zinc-blende CdSe (space group F-43m) was studied in MACE-MPA-0 (machine-learned potential) (remark: doubtful: it includes the strain energy of another functional's geometry), where its ΔE relative to the NiAs-type structure equals -175.9 meV/atom. Within WC, SnTe (space group Pnma) (remark: doubtful: it includes the strain energy of another functional's geometry) is found to have a ΔE relative to the NiAs-type structure of -21.43 meV/atom. Within HSEsol, NbS (space group I4$_{1}$md) (remark: doubtful: it includes the strain energy of another functional's geometry) is found to have a ΔE relative to the NiAs-type structure of -1.23 meV/atom. altaite (PbTe) was studied in RPA@r²SCAN, where its ΔE relative to the NiAs-type structure equals -39.92 meV/atom.